TiMo7N12 (Cm), (130) surface; DFT-PBEsol; specific surface energy: 2.1 J/m²
PrWN3 (Pnma), (120) surface; DFT (r2SCAN); specific surface energy: 1.2 J/m²
CdAl2SiP4 (Pmn21), (1 0 0) face; r2SCAN+rVV10; specific surface energy: 1.0 J/m²
CsCl-type LaTl (Pm-3m), (221) surface; r2SCAN+rVV10; specific surface energy: 1.0 J/m²
CuV2O6 (I-42d), (1 1 2) face; DFT (r2SCAN) (remark: may be polar); specific surface energy: 0.5 J/m²
TlSr16Bi8Sc6RhO48 (P-1), (-111) surface; DFT (r2SCAN); specific surface energy: 1.2 J/m²
Lu2P3N7 (P-421m), (1 1 1) face; DFT (r2SCAN) (remark: may be polar); specific surface energy: 2.2 J/m²
Mg3CdO4 (Pmn21), (110) surface; DFT (r2SCAN); specific surface energy: 1.4 J/m²
Pd4Sb (R-3m), (01-12) face; DFT (r2SCAN); specific surface energy: 1.2 J/m²
Hf3Ir2CuInSb2 (Imm2), (0 5 1) face; DFT (r2SCAN) (remark: may be polar); specific surface energy: 1.8 J/m²
Si2(CN2)N2 (P42/m), (1 1 0) face; DFT (r2SCAN); specific surface energy: 0.8 J/m²
Sr2MgSe2F2 (I4/mmm), (1 1 0) face; DFT (r2SCAN); specific surface energy: 0.2 J/m²
cubic perovskite SrTaO3 (Pm-3m), (210) surface; DFT (r2SCAN); specific surface energy: 1.2 J/m²
LaNi4B (P6/mmm), (10-10) face, NSP calculation; DFT (r2SCAN); specific surface energy: 1.9 J/m²
TiTaN3 (R3c), (11-20) face; DFT (r2SCAN); specific surface energy: 1.7 J/m²
Ag6GeO4(SO4) (I41/amd), (1 0 0) face; DFT (r2SCAN); specific surface energy: 0.5 J/m²
TlCaF5·H2O (Cm), (1 1 -2) face; r2SCAN+rVV10; specific surface energy: 0.5 J/m²
CaBiZnVO6 (Pnma), (1 1 1) face; DFT (r2SCAN); specific surface energy: 0.8 J/m²
Mg5Bi2Te2 (P42/nmc), (2 0 1) face; r2SCAN+rVV10; specific surface energy: 0.6 J/m²
Mg2CdSb2 (Ibca), (011) surface; DFT (r2SCAN); specific surface energy: 0.5 J/m²
Ag4CrSn3Te8 (R-3m), (02-21) surface; DFT (r2SCAN) (remark: perhaps lowered by a distortion); specific surface energy: 0.3 J/m²
ScAg3Hg2 (P21/m), (2 0 1) face; DFT (r2SCAN); specific surface energy: 0.9 J/m²
In2HfBr6 (Fm-3m), (1 1 1) face; DFT (r2SCAN); specific surface energy: 0.0 J/m²
Sc2ZrTaReOs3 (Pmm2), (012) surface; DFT (r2SCAN); specific surface energy: 2.8 J/m²